Computed values

HfO2 in Pca21, La on Hf's site next to Ta on Hf's site, charge -1, spin 1/2, about C1 symmetry, nucleus: Hf with 7 O at 2.04 to 2.23 Å, 3.5 Å from the atom with the most spin
functional: DFT-HSE06
remark: the electron may be partly the host's own
spin density integrated over the atom's Voronoi cell: 0.004 electrons
integrated d spin density inside the atomic PAW sphere: 0.003 electrons

HfO₄Zr in Pc, No. 7, Hf-site Sr adjacent to O-site N (Sr(Hf)–N(O)), polar orthorhombic phase, Hf and Zr in alternate (001) planes, charge 0, spin 1/2, on the O site with 2 Hf and 1 Zr at a mean 2.11 Å, about C1 symmetry, nucleus: Hf with 7 O at 1.99 to 2.64 Å and 1 N at 2.17 Å, 2.17 Å from the atom with the most spin
functional: DFT-HSE06
spin density integrated over the atom's Voronoi cell: -0.003 electrons
integrated d spin density inside the atomic PAW sphere: -0.005 electrons

4H-CSi in P6₃mc, No. 186, Si-site Ru (Ru(Si)), 4H polytype, charge -1, spin 1/2, on the hexagonal site of Si, about Cs symmetry, nucleus: Si with 4 C at 1.85 to 1.90 Å, 3.09 Å from the atom with the most spin, mean of 2 alike
functional: PBEsol on HSE06 geometries
spin density integrated over the atom's Voronoi cell: 0.038 electrons

A-type La₂O₃, La-site Ge (Ge(La)), charge 0, spin 1/2, about C3v symmetry, nucleus: La with 7 O at 2.36 to 2.76 Å, 3.91 Å from the atom with the most spin, mean of 6 alike
functional: DFT-HSE06
remark: this charge is never the stable one
spin density integrated over the atom's Voronoi cell: 0.004 electrons
integrated d spin density inside the atomic PAW sphere: 0.002 electrons
Nf↑ − Nf↓ in the atom's PAW sphere: 0.001 electrons

cubic BN, B-site Cr (Cr(B)), charge -1, spin 2, about Cs symmetry, nucleus: Cr with 4 N at 1.84 to 1.87 Å, part of the defect and with the most spin
functional: DD-PBE0 on HSE06 geometries
spin density integrated over the atom's Voronoi cell: 3.253 electrons

beta-Ga₂O₃ in C2/m, No. 12, Ga-site Mg adjacent to Ga-site Hf (Mg(Ga)–Hf(Ga)), charge +1, spin 1/2, on the Ga site with 6 O at a mean 2.00 Å and the Ga site with 6 O at a mean 2.00 Å, about C1 symmetry, nucleus: Hf with 6 O at 1.97 to 2.18 Å, part of the defect, 4.8 Å from the atom with the most spin
functional: DD-PBE0 on HSE06 geometries
spin density integrated over the atom's Voronoi cell: 0.000 electrons

β-Si3N4 in P63/m, Mg on Si's site next to Ti on Si's site, charge -1, spin 1/2, about C1 symmetry, nucleus: Si with 4 N at 1.73 to 1.74 Å, 3.33 Å from the atom with the most spin
functional: DD-PBE0 on HSE06 geometries
spin density integrated over the atom's Voronoi cell: 0.000 electrons

rutile (O₂Ti), Ti-site Os (Os(Ti)), charge -1, spin 1/2, about C2h symmetry, nucleus: Ti with 6 O at 1.93 to 2.03 Å, 3.58 Å from the atom with the most spin, mean of 4 alike
functional: PBEsol on HSE06 geometries
spin density integrated over the atom's Voronoi cell: 0.015 electrons

Si, substitutional Te adjacent to substitutional Ge (Te(Si)–Ge(Si)), charge +1, spin 1/2, about C3v symmetry, nucleus: Ge with 3 Si at 2.37 to 2.38 Å and 1 Te at 2.73 Å, part of the defect and with the most spin
functional: DD-PBE0 on HSE06 geometries
remark: probably depends on the cell's size; sensitive to the k-mesh
spin density integrated over the atom's Voronoi cell: 0.083 electrons

tetragonal rutile O₂Sn, O-site N adjacent to O-site F (N(O)–F(O)), charge +1, spin 1/2, about C2v symmetry, nucleus: Sn with 5 O at 2.03 to 2.07 Å and 1 N at 2.15 Å, 2.15 Å from the atom with the most spin
functional: DFT-HSE06
spin density integrated over the atom's Voronoi cell: -0.005 electrons
atomic s spin population ρs (PAW sphere): -0.005 electrons
PAW-sphere p spin population of the atom: -0.008 electrons
Nf↑ − Nf↓ in the atom's PAW sphere: 0.003 electrons

AsGa, As-site Si adjacent to antisite Ga on the As sublattice (Si(As)–Ga(As)), charge +1, spin 1, about Cs symmetry, nucleus: Ga with 3 As at 2.42 to 2.45 Å and 1 Ga at 2.55 Å, 2.55 Å from the atom with the most spin, mean of 2 alike
functional: DD-PBE0 on HSE06 geometries
remark: the ground state is unsure
spin density integrated over the atom's Voronoi cell: 0.163 electrons

baddeleyite (O₂Zr), Zr-site Rh (Rh(Zr)), charge 0, spin 1/2, about C1 symmetry, nucleus: Rh with 6 O at 1.90 to 2.21 Å, part of the defect and with the most spin
functional: DD-PBE0 on HSE06 geometries
spin density integrated over the atom's Voronoi cell: 0.689 electrons